TiAgAl₂ in P4/mmm, no. 123; DFT-LDA; density of states within about 0.2 eV of the Fermi level 0.475 states/eV per atom; mean Fermi velocity 4.580 10⁵ m/s